DFT results

1. SrIn₄Ge₂ in #65: r2SCAN magnitude of the Ge quadrupole coupling constant 18.2 MHz, max. NQR freq. (Ge) 3.03 MHz